With TM, we obtain for hexagonal Ta7BiGa4C4 (P-6m2, no. 187) (middle dopant pair) (remark: doubtful: it includes the strain energy of another functional's geometry) a pair interaction energy (negative = attractive) of -0.633 eV.